DFT results

crystal & case & method & remark & result \\
\hline
underdense amorphous InGaZnO$_4$ of density 5.24 g/cm³ & In atom (bonded to 6 O; 2.91 Å from the defect) at interstitial H (charge +1; as a hydroxyl; nearest metals Ga at 2.4 Å, Zn at 2.5 Å, In at 2.9 Å, Zn at 2.9 Å and Zn at 3.0 Å) & LAK on r2SCAN geometries & such values missed their lab check, which had only other elements; a learned potential made the glass; includes a lasting rearrangement of the glass; the sign means little, as η is near 1 & ¹¹⁵In NQCC (C_Q) 223 MHz \\
In-Ga-Zn oxide (amorphous, 5:1:6 metal atomic ratio) & In atom (bonded to 4 O and 1 H; to 5 O without the defect; 2.17 Å from the defect) at interstitial H (charge -1; as H on metal; nearest metals In at 2.1 Å, In at 2.2 Å, In at 2.2 Å, In at 2.9 Å and Zn at 2.9 Å) & HSE06 on r2SCAN geometries & such values missed their lab check, which had only other elements; a learned potential made the glass; usually not the lowest form at this charge & ¹¹⁵In NQCC (C_Q) -256 MHz \\
In-Ga-Zn oxide (amorphous, 2:1:2 metal atomic ratio) & In atom (bonded to 5 O; 3.31 Å from the defect) at interstitial H (charge -1; as H on metal; nearest metals Zn at 1.8 Å, In at 1.9 Å, Zn at 2.4 Å, In at 3.3 Å and Zn at 3.4 Å) & LAK on r2SCAN geometries & such values missed their lab check, which had only other elements; a learned potential made the glass; usually not the lowest form at this charge & ¹¹⁵In NQCC (C_Q) 359 MHz \\
amorphous In-Ga-Zn oxide (In:Ga:Zn = 2:3:1) & In atom (bonded to 6 O at 2.12 to 2.26 Å), defect-free, quenched sample 2 & HSE06 on r2SCAN geometries & such values missed their lab check, which had only other elements; a learned potential made the glass & ¹¹⁵In NQCC (C_Q) 127 MHz \\
amorphous In-Ga-Zn oxide (In:Ga:Zn = 1:4:1) & In atom (with a share of the trapped electrons; neighbours O at 2.13, 2.24 and 2.24 Å; nearest metal In at 2.82 Å; 2.6 Å from the defect) at interstitial H (charge -1; as a hydroxyl; nearest metals Ga at 2.4 Å, Ga at 2.5 Å, In at 2.6 Å, Ga at 2.7 Å and In at 2.9 Å) & r²SCAN & such values missed their lab check, which had only other elements; a learned potential made the glass; metals trap two of the electrons, and in HSE06 such forms are almost never as stable as charge +1; includes a lasting rearrangement of the glass & ¹¹⁵In NQCC (C_Q) -353 MHz; electric field gradient asymmetry parameter 0.36 \\
In-Ga-Zn oxide (amorphous, 4:2:3 metal atomic ratio) & In atom (with a share of the trapped electrons; neighbours O at 2.09, 2.21, 2.23, 2.35 and 2.44 Å; nearest metal In at 2.84 Å; 2.16 Å from the defect) at an O vacancy (charge 0; the missing O was bonded to 2 In and 2 Zn; nearest metals In at 1.7 Å, In at 2.2 Å, Zn at 2.2 Å, Zn at 2.6 Å and In at 3.4 Å) & r²SCAN & such values missed their lab check, which had only other elements; a learned potential made the glass & ¹¹⁵In NQCC (C_Q) -221 MHz; electric field gradient asymmetry parameter 0.86 \\
glassy In$_2$O$_3$ & In atom (bonded to 5 O at 2.05 to 2.30 Å), undefected host, quenched structure no. 3 & HSE06 on r2SCAN geometries & such values missed their lab check, which had only other elements; a learned potential made the glass & ¹¹⁵In NQCC (C_Q) -268 MHz \\
amorphous In-Ga oxide (In:Ga = 2:1) & In atom (bonded to 6 O; 3.07 Å from the defect) at interstitial H (charge -1; as a hydroxyl; nearest metals In at 2.4 Å, In at 2.6 Å, In at 2.7 Å, In at 2.8 Å and Ga at 3.1 Å) & HSE06 on r2SCAN geometries & such values missed their lab check, which had only other elements; a learned potential made the glass; metals trap two of the electrons, and in HSE06 such forms are almost never as stable as charge +1 & ¹¹⁵In NQCC (C_Q) -212 MHz \\
In-Ga-Zn oxide (amorphous, 2:1:1 metal atomic ratio) & In atom (bonded to 5 O at 2.02 to 2.17 Å), undefected host, quenched structure no. 2 & r2SCAN with semicore states & such values missed their lab check, which had only other elements; a learned potential made the glass & ¹¹⁵In NQCC (C_Q) -276 MHz \\
amorphous indium zinc oxide with an atomic In:Zn ratio of 1:1 & In atom (with a share of the trapped electrons; neighbours O at 2.17, 2.18, 2.19, 2.49 and 2.53 Å; nearest metal Zn at 2.98 Å; 1.95 Å from the defect) at an O vacancy (charge 0; the missing O was bonded to 2 In and 2 Zn; nearest metals Zn at 1.6 Å, In at 2.0 Å, Zn at 2.1 Å, In at 2.3 Å and Zn at 3.4 Å) & LAK on r2SCAN geometries & such values missed their lab check, which had only other elements; a learned potential made the glass; it may ionize in a larger cell & ¹¹⁵In NQCC (C_Q) 199 MHz; electric field gradient asymmetry parameter 0.28 \\
amorphous In-Zn oxide (In:Zn = 5:1) & In atom (bonded to 5 O; 3.80 Å from the defect) at an O vacancy holding two H (charge +2; as one H on metal and a hydroxyl; the missing O was bonded to 4 In and 1 Zn; nearest metals Zn at 2.0 Å, In at 2.3 Å, In at 2.6 Å, In at 2.7 Å and In at 2.8 Å) & LAK on r2SCAN geometries & such values missed their lab check, which had only other elements; a learned potential made the glass & ¹¹⁵In NQCC (C_Q) -272 MHz \\
amorphous In-Ga-Zn oxide (In:Ga:Zn = 3:1:1) & In atom (bonded to 5 O; 3.57 Å from the defect) at interstitial H (charge -1; as a hydroxyl; nearest metals In at 2.4 Å, In at 2.5 Å, In at 2.9 Å, Ga at 2.9 Å and Ga at 3.3 Å) & HSE06 on r2SCAN geometries & such values missed their lab check, which had only other elements; a learned potential made the glass; metals trap two of the electrons, and in HSE06 such forms are almost never as stable as charge +1 & ¹¹⁵In NQCC (C_Q) 159 MHz \\